Calculated properties

compound; space group; system; theory; remark; emission width at 0 K (electron capture at charge +2) [eV]
HZO; Pc, No. 7; carbon replacing oxygen, on the O site with 2 Hf + 2 Zr neighbours at a mean 2.19 Å, net spin 0 μB at charge +2 and 1 μB at charge +1, in a metastable form at charge +2; HISS; "one charge is never the lowest (negative U); such values missed their lab check"; 0.57